DFT results

Compound, Symmetry, Case, Functional, Remark, Result
Pt, "Fm-3m, no. 225", substitutional Pb solute on the Pt site at a coherent (111) twin boundary, r2SCAN, not checked against measurements, "E_seg at the site nearest the fault plane, negative for binding -0.117 eV"
gas-phase reaction TiF4 + NH3 → TiF3(NH2) + HF, -, -, r²SCAN-D4//PBE0-D3(BJ), not checked against measurements, reaction enthalpy at 298 K 99.8 kJ/mol
Ta(110) slab with a single In-for-Ta substitution at 4.6 Å depth, -, -, BEEF-vdW on rescaled rev-vdW-DF2 geometries, the same calculation in rev-vdW-DF2 missed its lab check on pure metals, "substitution energy of In for Ta (In referenced to gas-phase InH3 minus 3/2 H2, Ta to solid Ta) -1.65 eV"
gaseous tris(diethylamido)aluminium (Al(NEt2)3), -, "C atom (bonded to 2 H, N and C; one of 6 alike), isolated molecule", r²SCAN on r²SCAN+rVV10 geometries, -, ground-state QTAIM charge of C 0.46 e; q_Bader(C) with the core hole (hole charge included) -0.72 e; range of initial-state C 1s core-level shifts among like atoms (max − min) 0.10 eV